{"compound": "zinc-blende InP", "space_group": "F-43m", "system": "Si on P's site, net spin 1 μB at charge 0 and 0 μB at charge -1", "expt.": "InP (F-43m): defect level above the valence band = 31 meV, or 0.031 eV (for Si, acceptor, approximate, deduced from luminescence), defect level above the valence band = 0.03 eV (for Si, acceptor)", "method": "DD-r²SCAN", "(0/1−) CTL above the VBM [eV]": 0.24, "(0/1−) CTL below the CBM [eV]": 1.24}